Within PBEsol on r2SCAN+rVV10 geometries, a vacuum-separated Hf$_{0.5}$Zr$_{0.5}$O$_2$ (111) slab containing 6 cation layers and constructed from the monoclinic structure (space group P21/c) (Hf and Zr planes in alternation, bare slab, 2 Y substituted for Hf and 1 O vacancy per 49 Å² cell, dopants at mid-thickness) (remark: not checked against measurements) is found to have a solution energy (taking up bixbyite Y2O3 and giving off monoclinic HfO2) of 0.649 eV per Y and a magnitude of the change on doping in the vacuum-level step of 0.23 eV. a free-standing (-111) film of 6 cation layers cut from monoclinic (P21/c) HfO2 (bare, doped with 2 Y for Hf and 1 O vacancy per 44 Å² cell, dopants in the outermost cation layer) was studied in one-shot HSE06 on r2SCAN+rVV10 orbitals and geometries (remark: not checked against measurements), where its solution energy (taking up bixbyite Y2O3 and giving off monoclinic HfO2) equals -0.366 eV per Y. free-standing TiO$_2$ in the rutile structure (P42/mnm, (110) slab, thickness = 6 cation layers) (2x1 cell, bare film, Y-doped at 1 Ti sites with 1 interstitial H, cell area 38 Å², dopants in the 2nd cation layer) was studied in r2SCAN on r2SCAN+rVV10 geometries (remark: not checked against measurements), where its solution energy (taking up bixbyite Y2O3 and H2O and giving off rutile TiO2) equals 0.626 eV per Y and its change on doping in the vacuum-level step (face near the dopants minus far face) equals 0.20 eV.